First-principles data

wurtzite GaN (P63mc), vacant nitrogen site complexed with manganese replacing gallium, charge state 0, total spin 5/2, point group approx. Cs
functional: DD-PBE0 on HSE06 geometries
net spin on all the Ga atoms: 0.16 electrons
net spin on all the Mn atoms: 4.53 electrons
net spin on all the N atoms: 0.32 electrons

amorphous ZrF4, reaction Zr(acac)3* + F* → Zr vacancy + ZrF(acac)3(g) at a top Zr atom (originally bonded to 6 F), 1.39 nm² cell
functional: HSE06-D3(BJ)//r²SCAN+rVV10
remark: not checked against measurements; a state may be metastable; crowded by its periodic images; one site of one small amorphous model
desorption energy of the etch product: 3.05 eV

freestanding monolayer h-BN, recoil ejection of N from the surface, 21.58 eV recoil of the topmost N atom (3 N-B bonds to the surface) at 50° to the outward normal, random open azimuth, 4.06 nm² supercell, 0 K, one trajectory
functional: r²SCAN molecular dynamics
force pulling the N back (at 5.01 fs): -0.56 eV/Å
force pulling the N back (at 9.82 fs): 3.42 eV/Å
force pulling the N back (at 14.78 fs): 3.24 eV/Å
force pulling the N back (at 20.58 fs): 3.79 eV/Å
force pulling the N back (at 27.78 fs): 3.26 eV/Å
force pulling the N back (at 37.45 fs): 1.56 eV/Å

zinc-blende GaAs (F-43m), Ir on Ga's site, neutral, 1e20 defects/cm³
functional: r²SCAN + T-matrix and Boltzmann transport
remark: this method missed its lab check; rough, as its electronic state depends on the k-points; rough, as its distortion may be an artifact of one k-point
mean phonon-defect scattering rate from the force-constant change alone (0.5 THz): 1.4 ns⁻¹
mean phonon-defect scattering rate from the force-constant change alone (1 THz): 260 ns⁻¹
mean phonon-defect scattering rate from the force-constant change alone (1.5 THz): 100 ns⁻¹
mean phonon-defect scattering rate from the force-constant change alone (2 THz): 50 ns⁻¹
mean phonon-defect scattering rate from the force-constant change alone (3 THz): 63 ns⁻¹
mean phonon-defect scattering rate from the force-constant change alone (4 THz): 9.0 ns⁻¹